Simulation summary

* Cu Σ5(310) grain boundary: r2SCAN (relaxing) grain-boundary energy γGB 0.961 J/m2, volume expansion per unit boundary area 0.295 Å, specific grain boundary resistance 0.1548 fΩ m²